Calculated properties

- non-crystalline Y2O3 layer over a non-crystalline SiO2 underlayer, Y atom (bonded to 6 O at 2.17 to 2.40 Å; 5.4 Å into the amorphous Y2O3 from the interface) in a stack: PBEsol ΔSCF on HSE06 geometries (remark: atoms' shifts narrowly missed their lab check; one small model of the interface) core-level Y 3d binding-energy shift (relative to the mean line inside the amorphous Y2O3) -0.34 eV, initial-state part of the Y 3d shift (relative to the mean line inside the amorphous Y2O3) -0.35 eV, final-state (screening) part of the Y 3d shift (relative to the mean line inside the amorphous Y2O3) 0.01 eV
- bixbyite Y2O3, O self-interstitial, charge +2, atom: Y with 7 O at 2.15 to 2.72 Å, 2.5 Å from the defect: HSE06 ΔSCF on r2SCAN geometries (remark: such values missed their lab check, which had only other elements) core-level Y 3d binding-energy shift (relative to the same site in the perfect crystal) 0.81 eV, core-level Y 3d binding-energy shift (relative to the mean over Y's sites in the perfect crystal) 0.90 eV